Computed values

compound; symmetry; system; method; remark; result
tetragonal Pt2Cu3; P4_2/m, no. 84; neutral Va_Cu (next to 6 Cu and 6 Pt), 40-atom supercell; HISS; -; average DOS within approximately ±0.4 eV of the Fermi level 0.325 states/eV per atom
La3Rh4Ga2; C2/m; neutral La interstitial, 27-atom cell, from the pure elements; MACE-MPA-0 (machine-learned potential); -; defect formation enthalpy ΔHf 1.8 eV
rhombohedral PdW15; R-3m, no. 166; two solute atoms near each other; vdW-DF3-opt1; doubtful: it includes the strain energy of another functional's geometry; energy change ΔE on forming the pair from isolated defects -0.593 eV
cubic PdNiSb; F-43m, no. 216; -; MACE-MPA-0 (machine-learned potential); -; "C11 133.4 GPa; C12 100.5 GPa; C44 -6.28 GPa"